Computed values

## MgNbVO2F8 (Cm), +3.6% uniaxial strain along [100]
HSE06+D3(BJ) results
calculated bandgap energy: 4.8 eV

## In₂Au₄SbBi (Fmmm)
rMS-RPBEl results
calculated bandgap energy: 0.0 eV

## CaSrSi (F4̄3m)
hybrid DFT (HSE06) results
calculated bandgap energy: 0.9 eV

## AgCuHgGeTe₄ (I4̄)
hybrid DFT (HSE06) results
calculated bandgap energy: 0.3 eV

## Sc2InAlN4 (R-3m)
HSE12 results
calculated bandgap energy: 2.9 eV

## BePbS₂ (C2/m)
r2SCANh results
calculated bandgap energy: 0.9 eV

## Ca₂OSe (I4̄2d)
DFT (r2SCAN) results
calculated bandgap energy: 3.3 eV

## Ti₆ZnAl (Pm3̄)
DFT (PBEsol) results
calculated bandgap energy: 0.0 eV

## CoAgTe4 (P2/m)
DFT (PBEsol) results
calculated bandgap energy: 0.0 eV

## ordered Rb₀.₅K₀.₅Sr₀.₇₅Ca₀.₂₅P (Fmm2)
hybrid DFT (HSE06) results
calculated bandgap energy: 1.8 eV

## TaZnGaAl (I4̄m2)
SCAN results
calculated bandgap energy: 0.0 eV

## Ba₂H₂BrCl₃ (Pm)
DD-r2SCANH results
calculated bandgap energy: 8.0 eV

## ordered Sr₀.₅Ca₁.₅CdO₃ (C2)
hybrid DFT (HSE06) results
calculated bandgap energy: 3.4 eV

## Hf₂SnS₂Se₄ (P3m1)
HSE06+D3(BJ) results
calculated bandgap energy: 0.9 eV

## B₄N₂AsP (Pm), P = 4.5 GPa
r2SCAN+rVV10 results
calculated bandgap energy: 0.0 eV

## LaAlSe₂ (P2₁), in the unit cell of LaGaSe₂
PBE0 results
calculated bandgap energy: 1.2 eV